Relaxed structures from a DFT study of the reaction N-H* + SbCl3 → N-SbCl2* + HCl (first ligand exchange) on β-Si3N4(0001) with 6.0 NH2 and 6.0 NH per nm²

They can include metastable forms and reference structures, such as a clean host or a free molecule. Learned potentials proposed many of the starting structures, and made any amorphous part.

A slab (Cl3H45N69SbSi45), relaxed in r2SCAN+rVV10 with the first 60 atoms held:
163
Lattice="13.1581 0 0 -6.5791 11.3953 0 0 0 25" pbc="T T F"
H 10.907 0.976 6
H 6.859 1.361 6
H 1.971 1.461 6
H 4.328 4.775 6
H 0.28 5.159 6
H 8.55 5.26 6
H -2.251 8.573 6
H 6.859 8.958 6
H 1.971 9.058 6
H 4.546 1.866 6.36
H -0.657 2.727 6.36
H 9.269 3.005 6.359
H -2.033 5.664 6.36
H 5.922 6.525 6.36
H 2.689 6.803 6.359
H 4.546 9.463 6.36
H -0.657 10.323 6.36
H -3.89 10.602 6.359
N 8.772 0 7.197
Si 10.487 0.212 7.197
Si 7.731 1.379 7.197
Si 1.52 2.207 7.197
N -0.203 2.392 7.197
N 4.609 2.426 7.197
N 8.752 2.779 7.197
N 2.193 3.798 7.197
Si 3.908 4.011 7.197
Si 1.152 5.177 7.197
Si 8.099 6.006 7.197
N -1.97 6.225 7.197
N 6.376 6.191 7.197
N 2.173 6.577 7.197
N -4.386 7.597 7.197
Si -2.672 7.809 7.197
Si 7.731 8.975 7.197
Si 1.52 9.804 7.197
N -0.203 9.989 7.197
N 4.609 10.023 7.197
N -4.406 10.375 7.197
N 4.386 0 8.649
N 10.985 1.02 8.649
N 1.97 1.372 8.649
N 6.783 1.406 8.649
Si 5.059 1.591 8.649
Si -1.152 2.42 8.649
Si 9.251 3.586 8.649
N -2.193 3.799 8.649
N 4.406 4.818 8.649
N 0.203 5.205 8.649
N 8.549 5.171 8.649
Si -1.52 5.389 8.649
Si 5.427 6.218 8.649
Si 2.672 7.384 8.649
N 4.386 7.597 8.649
N -2.173 8.617 8.649
N 1.97 8.969 8.649
N 6.782 9.003 8.649
Si 5.059 9.188 8.649
Si -1.152 10.017 8.649
Si -3.908 11.183 8.649
N 8.772 0 10.13
Si 10.493 0.203 10.103
Si 7.738 1.39 10.103
Si 1.506 2.207 10.103
N -0.218 2.392 10.093
N 4.619 2.414 10.096
N 8.759 2.791 10.093
N 2.193 3.798 10.129
Si 3.913 3.998 10.1
Si 1.157 5.187 10.103
Si 8.088 6.005 10.103
N -1.963 6.212 10.093
N 6.361 6.192 10.093
N 2.182 6.589 10.093
N -4.386 7.597 10.13
Si -2.665 7.798 10.103
Si 7.739 8.986 10.1
Si 1.506 9.806 10.1
N -0.219 9.987 10.096
N 4.616 10.01 10.093
N -4.4 10.39 10.096
N 10.991 1.008 11.554
N 1.955 1.379 11.558
N 6.796 1.416 11.558
Si 5.078 1.586 11.558
Si -1.16 2.412 11.557
Si 9.248 3.597 11.557
N -2.193 3.798 11.647
N 4.409 4.805 11.555
N 0.211 5.216 11.554
N 8.536 5.171 11.554
Si -1.509 5.386 11.557
Si 5.419 6.206 11.552
Si 2.665 7.398 11.552
N -2.172 8.6 11.558
N 1.957 8.973 11.554
N 6.792 9.012 11.555
Si 5.074 9.187 11.552
Si -1.165 10.003 11.558
Si -3.913 11.201 11.558
N 4.386 0 11.652
N 4.386 7.597 11.666
N -0.153 2.425 12.936
N 4.566 2.455 12.939
N 8.756 2.718 12.936
N 6.433 6.206 12.926
N -2.024 6.252 12.936
N 2.158 6.52 12.926
N -0.157 10.011 12.939
N 4.568 10.065 12.926
N -4.41 10.324 12.939
Si 10.479 0.244 13.023
Si 7.724 1.359 13.025
Si 1.54 2.211 13.025
Si 3.895 4.023 13.011
Si 1.128 5.155 13.023
Si 8.129 5.997 13.023
Si -2.685 7.825 13.025
Si 7.726 8.958 13.011
Si 1.537 9.809 13.011
N 2.196 3.805 13.18
N 8.764 7.596 13.18
N 2.198 11.389 13.18
H 4.148 1.825 13.624
H 9.504 2.681 13.629
H -0.495 3.092 13.629
H -2.43 5.622 13.629
H 2.892 6.49 13.625
H 6.091 6.856 13.625
H 4.174 9.444 13.625
H -3.654 10.277 13.624
H -0.493 10.689 13.624
N 10.915 1.136 14.43
N 6.728 1.276 14.431
N 2.11 1.39 14.431
N 0.138 5.087 14.43
N 8.684 5.173 14.43
N -2.259 8.729 14.431
N 4.391 4.89 14.45
N 2.039 8.946 14.45
N 6.728 8.955 14.451
H 1.805 0.44 14.582
H 11.894 1.353 14.552
H 6.057 2.015 14.582
H 8.383 4.217 14.551
H 5.395 4.904 14.596
H -0.54 5.825 14.551
H 1.549 8.07 14.597
H -1.283 8.94 14.582
H 6.215 9.818 14.598
H 10.529 0.757 15.286
H 7.221 1.05 15.284
H 2.059 1.93 15.284
H 3.939 4.525 15.283
H 0.659 4.943 15.286
H 8.549 5.696 15.286
H -2.701 8.417 15.284
H 7.27 8.745 15.283
H 1.95 9.521 15.283
Sb 4.386 7.598 15.591
Cl 6.136 6.548 16.877
Cl 2.601 6.607 16.876
Cl 4.419 9.639 16.875

A slab (Cl3H45N69SbSi45), relaxed in r2SCAN+rVV10 with the first 60 atoms held:
163
Lattice="13.1581 0 0 -6.5791 11.3953 0 0 0 25" pbc="T T F"
H 10.907 0.976 6
H 6.859 1.361 6
H 1.971 1.461 6
H 4.328 4.775 6
H 0.28 5.159 6
H 8.55 5.26 6
H -2.251 8.573 6
H 6.859 8.958 6
H 1.971 9.058 6
H 4.546 1.866 6.36
H -0.657 2.727 6.36
H 9.269 3.005 6.359
H -2.033 5.664 6.36
H 5.922 6.525 6.36
H 2.689 6.803 6.359
H 4.546 9.463 6.36
H -0.657 10.323 6.36
H -3.89 10.602 6.359
N 8.772 0 7.197
Si 10.487 0.212 7.197
Si 7.731 1.379 7.197
Si 1.52 2.207 7.197
N -0.203 2.392 7.197
N 4.609 2.426 7.197
N 8.752 2.779 7.197
N 2.193 3.798 7.197
Si 3.908 4.011 7.197
Si 1.152 5.177 7.197
Si 8.099 6.006 7.197
N -1.97 6.225 7.197
N 6.376 6.191 7.197
N 2.173 6.577 7.197
N -4.386 7.597 7.197
Si -2.672 7.809 7.197
Si 7.731 8.975 7.197
Si 1.52 9.804 7.197
N -0.203 9.989 7.197
N 4.609 10.023 7.197
N -4.406 10.375 7.197
N 4.386 0 8.649
N 10.985 1.02 8.649
N 1.97 1.372 8.649
N 6.783 1.406 8.649
Si 5.059 1.591 8.649
Si -1.152 2.42 8.649
Si 9.251 3.586 8.649
N -2.193 3.799 8.649
N 4.406 4.818 8.649
N 0.203 5.205 8.649
N 8.549 5.171 8.649
Si -1.52 5.389 8.649
Si 5.427 6.218 8.649
Si 2.672 7.384 8.649
N 4.386 7.597 8.649
N -2.173 8.617 8.649
N 1.97 8.969 8.649
N 6.782 9.003 8.649
Si 5.059 9.188 8.649
Si -1.152 10.017 8.649
Si -3.908 11.183 8.649
Si 10.49 0.202 10.101
Si 7.739 1.39 10.102
Si 1.508 2.211 10.1
N -0.218 2.393 10.094
N 4.615 2.412 10.095
N 8.762 2.792 10.096
N 2.19 3.802 10.125
Si 3.911 3.999 10.102
Si 1.154 5.188 10.102
Si 8.086 6.008 10.102
N -1.962 6.215 10.096
N 6.36 6.193 10.096
N 2.178 6.589 10.096
N -4.382 7.598 10.127
Si -2.664 7.801 10.1
Si 7.738 8.982 10.1
Si 1.51 9.802 10.1
N -0.216 9.988 10.095
N 4.614 10.009 10.095
N -4.396 10.386 10.095
N 2.192 11.392 10.126
N 10.977 1.016 11.548
N 1.974 1.383 11.546
N 6.79 8.994 11.547
N 6.797 1.416 11.552
Si 5.079 1.592 11.56
Si -1.163 2.409 11.555
Si 9.242 3.604 11.559
N 4.406 4.802 11.551
N 0.204 5.22 11.555
N 8.534 5.179 11.552
Si -1.515 5.396 11.564
Si 5.416 6.201 11.559
Si 2.663 7.383 11.564
N -2.163 8.612 11.554
N 1.959 8.963 11.553
Si 5.074 9.181 11.553
Si -1.147 10.012 11.561
Si -3.909 11.201 11.551
N 4.392 -0.001 11.668
N -2.194 3.804 11.666
N 4.381 7.592 11.669
N -0.146 2.377 12.926
N 4.587 2.466 12.942
N 8.73 2.743 12.942
N 6.42 6.189 12.941
N 4.591 10.082 12.923
N -4.45 10.332 12.92
Si 10.479 0.249 13.02
Si 7.716 1.375 13.025
Si 1.551 2.201 13.014
Si 3.907 4.029 13.025
Si 1.129 5.129 13.016
Si 8.112 5.995 13.027
N -2.026 6.272 12.954
N 2.156 6.51 12.957
Si -2.708 7.847 13.003
Si 7.706 8.951 13.018
Si 1.571 9.82 13.002
N -0.136 10.013 12.95
N 8.774 0.017 13.159
N 2.204 3.792 13.157
N 8.757 7.591 13.159
H 4.215 1.835 13.648
H 9.468 2.727 13.644
H -0.496 3.01 13.642
H -2.532 5.649 13.589
H 2.946 6.377 13.593
H -0.415 10.764 13.589
H 6.055 6.82 13.651
H 4.344 9.465 13.688
H -3.818 10.456 13.7
N 10.902 1.129 14.437
N 6.722 1.257 14.422
N 2.101 1.385 14.438
N 4.305 4.945 14.424
N 0.131 4.989 14.411
N 8.705 5.198 14.426
H 2.556 8.109 14.442
N -2.242 8.713 14.444
N 6.735 8.893 14.443
N 2.086 9 14.447
H -1.804 9.619 14.412
H -0.831 5.265 14.494
H 11.872 1.31 14.64
H 1.658 0.512 14.683
H 6.077 1.996 14.652
H 8.402 4.265 14.655
H 5.267 5.128 14.658
H 6.169 9.693 14.68
H 7.11 0.82 15.246
H 3.728 4.833 15.246
H 8.91 5.749 15.248
H -2.874 8.642 15.231
H 2.387 9.574 15.222
H 10.376 0.916 15.272
H 2.178 1.981 15.251
H 0.519 4.65 15.278
H 7.191 8.516 15.262
Sb -0.008 7.686 15.478
Cl -1.726 6.48 16.793
Cl 1.851 6.753 16.822
Cl -0.174 9.735 16.783

A slab (Cl3H45N69SbSi45), relaxed in r2SCAN+rVV10 with the first 60 atoms held:
163
Lattice="13.1581 0 0 -6.5791 11.3953 0 0 0 25" pbc="T T F"
H 10.907 0.976 6
H 6.859 1.361 6
H 1.971 1.461 6
H 4.328 4.775 6
H 0.28 5.159 6
H 8.55 5.26 6
H -2.251 8.573 6
H 6.859 8.958 6
H 1.971 9.058 6
H 4.546 1.866 6.36
H -0.657 2.727 6.36
H 9.268 3.005 6.359
H -2.033 5.664 6.36
H 5.922 6.525 6.36
H 2.69 6.803 6.359
H 4.546 9.463 6.36
H -0.657 10.323 6.36
H -3.89 10.602 6.359
N 8.772 0 7.197
Si 10.487 0.212 7.197
Si 7.731 1.378 7.197
Si 1.52 2.207 7.197
N -0.203 2.392 7.197
N 4.609 2.426 7.197
N 8.752 2.779 7.197
N 2.193 3.798 7.197
Si 3.908 4.011 7.197
Si 1.152 5.177 7.197
Si 8.099 6.006 7.197
N -1.97 6.225 7.197
N 6.376 6.19 7.197
N 2.173 6.577 7.197
N -4.386 7.597 7.197
Si -2.672 7.809 7.197
Si 7.731 8.975 7.197
Si 1.52 9.804 7.197
N -0.203 9.989 7.197
N 4.609 10.023 7.197
N -4.406 10.375 7.197
N 4.386 0 8.649
N 10.985 1.02 8.649
N 1.97 1.372 8.649
N 6.782 1.406 8.649
Si 5.059 1.591 8.649
Si -1.152 2.42 8.649
Si 9.251 3.586 8.649
N -2.193 3.798 8.649
N 4.406 4.818 8.649
N 0.203 5.205 8.649
N 8.549 5.171 8.649
Si -1.52 5.39 8.649
Si 5.427 6.218 8.649
Si 2.672 7.384 8.649
N 4.386 7.597 8.649
N -2.173 8.617 8.649
N 1.97 8.969 8.649
N 6.782 9.003 8.649
Si 5.059 9.188 8.649
Si -1.152 10.017 8.649
Si -3.908 11.183 8.649
N 8.772 0 10.13
Si 10.493 0.201 10.103
Si 7.739 1.39 10.1
Si 1.506 2.209 10.101
N -0.219 2.39 10.096
N 4.615 2.413 10.094
N 8.758 2.794 10.096
N 2.193 3.798 10.131
Si 3.913 4.002 10.103
Si 1.158 5.189 10.103
Si 8.085 6.006 10.103
N -1.96 6.212 10.096
N 6.361 6.19 10.094
N 2.18 6.589 10.094
N -4.386 7.597 10.13
Si -2.666 7.797 10.101
Si 7.735 8.985 10.103
Si 1.509 9.804 10.103
N -0.218 9.99 10.094
N 4.616 10.011 10.094
N -4.398 10.388 10.094
N 10.986 1.003 11.559
N 1.957 1.376 11.555
N 6.792 1.415 11.555
Si 5.074 1.59 11.553
Si -1.165 2.406 11.559
Si 9.245 3.605 11.559
N 4.411 4.807 11.554
N 0.217 5.214 11.559
N 8.534 5.178 11.559
Si -1.501 5.385 11.559
Si 5.419 6.21 11.557
Si 2.669 7.395 11.557
N 4.386 7.597 11.647
N -2.171 8.604 11.555
N 1.957 8.97 11.554
N 6.79 9.014 11.554
Si 5.07 9.185 11.557
Si -1.16 10.005 11.553
Si -3.914 11.196 11.552
N 4.386 0 11.666
N -2.193 3.799 11.653
N -0.157 2.415 12.939
N 4.568 2.468 12.926
N 8.748 2.727 12.939
N 6.426 6.223 12.937
N -2.013 6.254 12.94
N 2.176 6.517 12.937
N -0.147 10.004 12.926
N 4.555 10.051 12.936
N -4.422 10.318 12.926
Si 10.473 0.228 13.026
Si 7.726 1.362 13.011
Si 1.537 2.212 13.011
Si 3.9 4.042 13.024
Si 1.145 5.157 13.026
Si 8.119 6.01 13.026
Si -2.684 7.822 13.011
Si 7.707 8.954 13.024
Si 1.55 9.795 13.024
N 8.765 -0.001 13.181
N 2.197 3.792 13.181
N -4.383 7.604 13.181
H 4.177 1.848 13.626
H 9.502 2.682 13.625
H -0.493 3.092 13.624
H -2.43 5.623 13.624
H 2.924 6.48 13.63
H 6.083 6.889 13.63
H 4.15 9.421 13.629
H -3.689 10.29 13.626
H -0.487 10.656 13.625
N 10.9 1.132 14.431
N 4.336 4.933 14.431
N 0.149 5.075 14.431
N 8.689 5.189 14.432
N 6.718 8.885 14.431
N 2.104 8.972 14.431
N 2.038 1.348 14.45
N 6.728 1.358 14.45
N -2.187 8.688 14.451
H 1.548 0.472 14.596
H 11.875 1.345 14.581
H 6.212 2.22 14.596
H 8.382 4.24 14.586
H 5.315 5.151 14.553
H -0.522 5.814 14.582
H 1.803 8.016 14.553
H -1.183 8.702 14.595
H 6.041 9.625 14.553
H 10.459 0.818 15.285
H 7.269 1.15 15.284
H 1.948 1.922 15.284
H 3.95 4.554 15.287
H 0.642 4.85 15.285
H 8.64 5.731 15.284
H -2.638 8.321 15.284
H 7.239 8.741 15.286
H 1.969 9.496 15.287
Sb -2.194 11.393 15.592
Cl 4.419 2.039 16.876
Cl -0.444 10.344 16.877
Cl -3.979 10.403 16.876

A slab (Cl2H44N69SbSi45), relaxed in r2SCAN+rVV10 with the first 60 atoms held:
161
Lattice="13.1581 0 0 -6.5791 11.3953 0 0 0 25" pbc="T T F"
H 10.907 0.976 6
H 6.859 1.361 6
H 1.971 1.461 6
H 4.328 4.775 6
H 0.28 5.159 6
H 8.55 5.26 6
H -2.251 8.573 6
H 6.859 8.958 6
H 1.971 9.058 6
H 4.546 1.866 6.36
H -0.657 2.727 6.36
H 9.269 3.005 6.359
H -2.033 5.664 6.36
H 5.922 6.525 6.36
H 2.689 6.803 6.359
H 4.546 9.463 6.36
H -0.657 10.323 6.36
H -3.89 10.602 6.359
N 8.772 0 7.197
Si 10.487 0.212 7.197
Si 7.731 1.379 7.197
Si 1.52 2.207 7.197
N -0.203 2.392 7.197
N 4.609 2.426 7.197
N 8.752 2.779 7.197
N 2.193 3.798 7.197
Si 3.908 4.011 7.197
Si 1.152 5.177 7.197
Si 8.099 6.006 7.197
N -1.97 6.225 7.197
N 6.376 6.191 7.197
N 2.173 6.577 7.197
N -4.386 7.597 7.197
Si -2.672 7.809 7.197
Si 7.731 8.975 7.197
Si 1.52 9.804 7.197
N -0.203 9.989 7.197
N 4.609 10.023 7.197
N -4.406 10.375 7.197
N 4.386 0 8.649
N 10.985 1.02 8.649
N 1.97 1.372 8.649
N 6.783 1.406 8.649
Si 5.059 1.591 8.649
Si -1.152 2.42 8.649
Si 9.251 3.586 8.649
N -2.193 3.799 8.649
N 4.406 4.818 8.649
N 0.203 5.205 8.649
N 8.549 5.171 8.649
Si -1.52 5.389 8.649
Si 5.427 6.218 8.649
Si 2.672 7.384 8.649
N 4.386 7.597 8.649
N -2.173 8.617 8.649
N 1.97 8.969 8.649
N 6.782 9.003 8.649
Si 5.059 9.188 8.649
Si -1.152 10.017 8.649
Si -3.908 11.183 8.649
N 8.772 0 10.141
Si 10.494 0.201 10.105
Si 7.737 1.393 10.105
Si 1.505 2.208 10.102
N -0.22 2.39 10.094
N 4.62 2.414 10.095
N 8.76 2.792 10.095
N 2.193 3.799 10.13
Si 3.914 3.999 10.102
Si 1.159 5.189 10.103
Si 8.086 6.006 10.102
N -1.961 6.212 10.094
N 6.361 6.189 10.093
N 2.183 6.59 10.094
N -4.386 7.596 10.128
Si -2.666 7.797 10.101
Si 7.739 8.987 10.103
Si 1.505 9.806 10.097
N -0.219 9.99 10.092
N 4.617 10.01 10.096
N -4.4 10.39 10.094
N 1.953 8.971 11.55
Si -1.172 10.008 11.548
N 4.382 0.003 11.644
N 10.989 1.002 11.562
N 1.95 1.379 11.557
N 6.797 1.42 11.563
Si 5.074 1.588 11.557
Si -1.163 2.411 11.557
Si 9.249 3.603 11.556
N -2.191 3.801 11.645
N 4.412 4.8 11.556
N 0.219 5.225 11.558
N 8.532 5.174 11.555
Si -1.502 5.388 11.556
Si 5.42 6.204 11.556
Si 2.674 7.397 11.554
N 4.39 7.596 11.648
N -2.169 8.601 11.553
N 6.797 9.017 11.557
Si 5.079 9.183 11.556
Si -3.917 11.201 11.556
N -0.155 2.434 12.935
N 4.558 2.451 12.94
N 8.765 2.72 12.937
N 6.426 6.214 12.936
N -2.015 6.254 12.935
N 2.187 6.526 12.944
N -0.159 10.032 12.921
N 4.558 10.049 12.935
N -4.408 10.325 12.937
Si 10.486 0.23 13.031
Si 7.723 1.371 13.029
Si 1.538 2.214 13.02
Si 3.899 4.027 13.021
Si 1.145 5.166 13.024
Si 8.121 6.007 13.021
Si -2.681 7.826 13.019
Si 7.724 8.961 13.025
Si 1.529 9.811 12.996
N 2.195 3.804 13.18
N -4.385 7.598 13.179
N 2.194 11.392 13.225
H 4.127 1.819 13.615
H 9.517 2.683 13.624
H -0.491 3.117 13.615
H -2.418 5.623 13.626
H 2.968 6.436 13.598
H 6.085 6.892 13.618
H -3.658 10.293 13.628
H -0.509 10.689 13.616
H 4.243 9.417 13.665
N 10.945 1.139 14.425
N 6.719 1.32 14.436
N 2.098 1.383 14.427
N 4.333 4.937 14.421
N 0.148 5.103 14.431
N 8.685 5.177 14.425
H 1.82 7.957 14.445
N -2.235 8.726 14.425
N 6.73 8.879 14.428
N 1.993 8.96 14.433
H 11.928 1.366 14.495
H 6.023 2.049 14.512
H 1.777 0.437 14.572
H 8.37 4.23 14.574
H 5.307 5.153 14.572
H -0.507 5.861 14.567
H -1.249 8.888 14.573
H 6.08 9.621 14.635
H 10.611 0.77 15.305
H 7.232 1.223 15.302
H 2.045 1.922 15.28
H 3.872 4.664 15.278
H 0.653 4.914 15.287
H 8.658 5.716 15.279
H -2.678 8.413 15.278
H 7.189 8.56 15.27
Sb 1.932 9.888 16.184
Cl 4.225 9.572 16.809
Cl 1.081 7.993 17.338

A slab (Cl2H44N69SbSi45), relaxed in r2SCAN+rVV10 with the first 60 atoms held:
161
Lattice="13.1581 0 0 -6.5791 11.3953 0 0 0 25" pbc="T T F"
H 10.907 0.976 6
H 6.859 1.361 6
H 1.971 1.461 6
H 4.328 4.775 6
H 0.28 5.159 6
H 8.55 5.26 6
H -2.251 8.573 6
H 6.859 8.958 6
H 1.971 9.058 6
H 4.546 1.866 6.36
H -0.657 2.727 6.36
H 9.269 3.005 6.359
H -2.033 5.664 6.36
H 5.922 6.525 6.36
H 2.689 6.803 6.359
H 4.546 9.463 6.36
H -0.657 10.323 6.36
H -3.89 10.602 6.359
N 8.772 0 7.197
Si 10.487 0.212 7.197
Si 7.731 1.379 7.197
Si 1.52 2.207 7.197
N -0.203 2.392 7.197
N 4.609 2.426 7.197
N 8.752 2.779 7.197
N 2.193 3.798 7.197
Si 3.908 4.011 7.197
Si 1.152 5.177 7.197
Si 8.099 6.006 7.197
N -1.97 6.225 7.197
N 6.376 6.191 7.197
N 2.173 6.577 7.197
N -4.386 7.597 7.197
Si -2.672 7.809 7.197
Si 7.731 8.975 7.197
Si 1.52 9.804 7.197
N -0.203 9.989 7.197
N 4.609 10.023 7.197
N -4.406 10.375 7.197
N 4.386 0 8.649
N 10.985 1.02 8.649
N 1.97 1.372 8.649
N 6.783 1.406 8.649
Si 5.059 1.591 8.649
Si -1.152 2.42 8.649
Si 9.251 3.586 8.649
N -2.193 3.799 8.649
N 4.406 4.818 8.649
N 0.203 5.205 8.649
N 8.549 5.171 8.649
Si -1.52 5.389 8.649
Si 5.427 6.218 8.649
Si 2.672 7.384 8.649
N 4.386 7.597 8.649
N -2.173 8.617 8.649
N 1.97 8.969 8.649
N 6.782 9.003 8.649
Si 5.059 9.188 8.649
Si -1.152 10.017 8.649
Si -3.908 11.183 8.649
N 8.771 0 10.139
Si 10.493 0.202 10.103
Si 7.737 1.392 10.106
Si 1.505 2.207 10.103
N -0.221 2.39 10.096
N 4.622 2.413 10.096
N 8.76 2.792 10.094
N 2.193 3.798 10.129
Si 3.915 3.998 10.102
Si 1.158 5.188 10.103
Si 8.085 6.006 10.102
N -1.962 6.211 10.094
N 6.36 6.191 10.094
N 2.181 6.591 10.094
N -4.386 7.597 10.129
Si -2.665 7.797 10.103
Si 7.74 8.987 10.101
Si 1.504 9.806 10.097
N -0.22 9.989 10.095
N 4.617 10.012 10.093
N -4.398 10.39 10.095
N 1.955 8.974 11.549
Si 5.08 9.185 11.549
N 4.385 0.001 11.65
N 10.985 1.003 11.56
N 1.952 1.377 11.557
N 6.8 1.416 11.564
Si 5.078 1.588 11.56
Si -1.164 2.41 11.559
Si 9.245 3.602 11.556
N -2.194 3.799 11.649
N 4.409 4.804 11.554
N 0.215 5.221 11.556
N 8.531 5.175 11.556
Si -1.505 5.387 11.557
Si 5.418 6.206 11.556
Si 2.672 7.398 11.553
N 4.389 7.6 11.65
N -2.171 8.6 11.556
N 6.797 9.016 11.554
Si -1.169 10.005 11.554
Si -3.914 11.2 11.558
N -0.155 2.423 12.937
N 4.561 2.458 12.934
N 8.753 2.72 12.933
N 6.424 6.217 12.936
N -2.016 6.254 12.937
N 2.183 6.52 12.937
N -0.157 10.014 12.932
N 4.565 10.058 12.928
N -4.408 10.324 12.938
Si 10.48 0.235 13.028
Si 7.715 1.368 13.041
Si 1.54 2.211 13.021
Si 3.897 4.029 13.02
Si 1.141 5.161 13.021
Si 8.118 6.006 13.021
Si -2.681 7.827 13.026
Si 7.724 8.959 13.019
Si 1.53 9.808 13
N 2.192 3.802 13.18
N -4.387 7.597 13.183
N 2.192 11.389 13.235
H 4.152 1.826 13.622
H 9.494 2.711 13.631
H -0.494 3.099 13.622
H -2.417 5.622 13.629
H 2.959 6.437 13.597
H 6.075 6.88 13.627
H 4.222 9.406 13.627
H -3.652 10.28 13.621
H -0.515 10.658 13.636
N 10.936 1.131 14.425
N 6.714 1.326 14.429
N 2.104 1.384 14.427
N 4.328 4.941 14.419
N 0.146 5.104 14.432
N 8.675 5.174 14.428
H 1.784 7.932 14.408
N -2.253 8.73 14.43
N 2.023 8.922 14.407
N 6.72 8.898 14.431
H 1.801 0.433 14.575
H 11.907 1.358 14.573
H 6.024 2.045 14.579
H 8.336 4.236 14.587
H 5.303 5.142 14.585
H -0.511 5.86 14.564
H -1.283 8.93 14.623
H 6.116 9.689 14.599
H 7.042 0.915 15.289
H 10.443 0.953 15.286
H 2.076 1.923 15.281
H 3.845 4.699 15.272
H 0.655 4.918 15.286
H 8.655 5.72 15.278
H -2.734 8.459 15.277
H 7.218 8.641 15.272
Sb 2.352 9.741 16.172
Cl 0.083 10.05 16.912
Cl 2.683 7.637 17.219

A slab (Cl2H44N69SbSi45), relaxed in r2SCAN+rVV10 with the first 60 atoms held:
161
Lattice="13.1581 0 0 -6.5791 11.3953 0 0 0 25" pbc="T T F"
H 10.907 0.976 6
H 6.859 1.361 6
H 1.971 1.461 6
H 4.328 4.775 6
H 0.28 5.159 6
H 8.55 5.26 6
H -2.251 8.573 6
H 6.859 8.958 6
H 1.971 9.058 6
H 4.546 1.866 6.36
H -0.657 2.727 6.36
H 9.269 3.005 6.359
H -2.033 5.664 6.36
H 5.922 6.525 6.36
H 2.689 6.803 6.359
H 4.546 9.463 6.36
H -0.657 10.323 6.36
H -3.89 10.602 6.359
N 8.772 0 7.197
Si 10.487 0.212 7.197
Si 7.731 1.379 7.197
Si 1.52 2.207 7.197
N -0.203 2.392 7.197
N 4.609 2.426 7.197
N 8.752 2.779 7.197
N 2.193 3.798 7.197
Si 3.908 4.011 7.197
Si 1.152 5.177 7.197
Si 8.099 6.006 7.197
N -1.97 6.225 7.197
N 6.376 6.191 7.197
N 2.173 6.577 7.197
N -4.386 7.597 7.197
Si -2.672 7.809 7.197
Si 7.731 8.975 7.197
Si 1.52 9.804 7.197
N -0.203 9.989 7.197
N 4.609 10.023 7.197
N -4.406 10.375 7.197
N 4.386 0 8.649
N 10.985 1.02 8.649
N 1.97 1.372 8.649
N 6.783 1.406 8.649
Si 5.059 1.591 8.649
Si -1.152 2.42 8.649
Si 9.251 3.586 8.649
N -2.193 3.799 8.649
N 4.406 4.818 8.649
N 0.203 5.205 8.649
N 8.549 5.171 8.649
Si -1.52 5.389 8.649
Si 5.427 6.218 8.649
Si 2.672 7.384 8.649
N 4.386 7.597 8.649
N -2.173 8.617 8.649
N 1.97 8.969 8.649
N 6.782 9.003 8.649
Si 5.059 9.188 8.649
Si -1.152 10.017 8.649
Si -3.908 11.183 8.649
N 8.771 0 10.132
Si 10.493 0.201 10.104
Si 7.737 1.389 10.102
Si 1.504 2.208 10.103
N -0.222 2.389 10.099
N 4.619 2.413 10.095
N 8.76 2.791 10.096
N 2.192 3.798 10.129
Si 3.913 3.998 10.102
Si 1.16 5.189 10.103
Si 8.086 6.01 10.099
N -1.961 6.211 10.095
N 6.361 6.189 10.094
N 2.181 6.592 10.096
N -4.384 7.598 10.125
Si -2.664 7.797 10.102
Si 7.741 8.988 10.101
Si 1.505 9.806 10.097
N -0.219 9.989 10.094
N 4.619 10.011 10.093
N -4.398 10.391 10.095
Si 9.25 3.61 11.547
N 1.958 8.976 11.549
Si 5.084 9.179 11.548
N 4.384 0.001 11.648
N 10.979 1.003 11.563
N 1.95 1.379 11.558
N 6.795 1.417 11.558
Si 5.073 1.588 11.557
Si -1.166 2.404 11.563
N 4.41 4.799 11.556
N 0.218 5.22 11.558
N 8.54 5.183 11.552
Si -1.5 5.388 11.557
Si 5.417 6.202 11.556
Si 2.671 7.4 11.557
N 4.39 7.595 11.648
N -2.171 8.6 11.555
N 6.801 9.01 11.554
Si -1.168 10.005 11.553
Si -3.915 11.201 11.557
N -2.191 3.801 11.653
N -0.164 2.413 12.947
N 4.561 2.452 12.941
N 8.736 2.737 12.924
N 6.425 6.212 12.937
N -2.009 6.257 12.936
N 2.176 6.531 12.946
N -0.155 10.011 12.928
N 4.577 10.053 12.921
N -4.408 10.325 12.938
Si 10.48 0.216 13.033
Si 7.715 1.372 13.024
Si 1.534 2.209 13.024
Si 3.895 4.026 13.023
Si 1.143 5.166 13.024
Si 8.12 6.013 13.015
Si -2.676 7.829 13.026
Si 7.724 8.962 13.025
Si 1.535 9.814 13.001
N 8.767 0.01 13.19
N 2.19 3.8 13.179
N -4.381 7.598 13.18
H 4.133 1.82 13.617
H -0.501 3.084 13.636
H -2.372 5.623 13.644
H 2.946 6.458 13.612
H 6.084 6.89 13.618
H -3.66 10.296 13.629
H -0.519 10.637 13.643
H 9.351 2.927 13.704
H 4.283 9.419 13.658
N 6.732 1.326 14.44
N 2.103 1.382 14.429
N 4.323 4.937 14.421
N 0.147 5.099 14.436
N 8.656 5.174 14.439
N -2.239 8.721 14.437
N 6.735 8.878 14.43
N 2.051 9.01 14.439
H 6.026 2.041 14.545
H 1.843 8.02 14.524
H 1.788 0.435 14.58
N 10.979 0.861 14.552
H 11.946 1.15 14.624
H 5.29 5.173 14.577
H -0.473 5.881 14.595
H -1.26 8.862 14.639
H 8.162 4.322 14.665
H 6.09 9.62 14.654
H 10.39 1.52 15.039
H 7.215 1.15 15.31
H 2.066 1.923 15.282
H 3.852 4.687 15.279
H 0.658 4.882 15.281
H 8.701 5.771 15.254
H -2.736 8.456 15.276
H 7.18 8.529 15.266
Sb 2.286 10.003 16.146
Cl 4.164 8.741 16.898
Cl 0.674 8.672 17.324
